Q: What does r2SCAN+rVV10 give for a Tl3PmCl6(10-2) slab [P21/c]?
A: The surface energy is 0.23 J/m².

Q: What does r2SCAN+rVV10 give for a Nb3AsS3(21-30) slab [P63/m]?
A: The surface energy is 1.19 J/m².

Task: estimate the DFT (r2SCAN) result for a wurtz-stannite Ag2CdGeS4(230) slab (remark: perhaps lowered by a distortion).
Answer: surface energy 0.30 J/m²

Task: estimate the DFT (r2SCAN) result for a Zr11C10O2(0001) slab [P-3m1].
Answer: surface energy 0.30 J/m²